Simulation summary

formula	space group	expt.	functional	formation energy [eV/atom]
Sc5Zr2TiN8	R-3m	-	DFT (r2SCAN)	-2.10
NaAgAs2	Pna21	-	hybrid DFT (HSE06)	-0.20
Na2HfO3	C2/m	-	DFT (r2SCAN)	-2.85
NbRuSi	P-62m	-	DFT (r2SCAN)	-0.70
Bi2Ti2O7	P212121	-	r2SCAN+rVV10	-2.48
SiC	P63	SiC (β, cubic, F-43m): formation enthalpy -65 kJ/mol (298 K)	hybrid DFT (HSE06)	-0.19
Sc2Ti3Ni4CuSn4Sb	Imm2	-	DFT (r2SCAN)	-0.63
delafossite CuFeO2	R-3m	formation enthalpy -512.9 kJ/mol (298 K)	r2SCAN+U	-1.26
ZrO(SeO3)	P212121	-	r2SCAN+D4	-2.26
Na2CuAuO4	P2/m	-	r2SCAN+U	-1.02
ScAl18N17	P3m1	-	DFT (r2SCAN)	-1.52
ScTi4N6	Cmcm	-	DFT (r2SCAN)	-1.85